Simulation summary

LiAgRuBr6 [No. 163] by r2SCAN+rVV10 -> position of the highest-frequency peak in the ruthenium NQR spectrum 29.9 MHz, electric field gradient Vzz at Br 35.3 ×10²¹ V/m², quadrupole asymmetry parameter for bromine 0.31, magnitude of CQ(Br) 263 MHz, position of the highest-frequency peak in the bromine NQR spectrum 134 MHz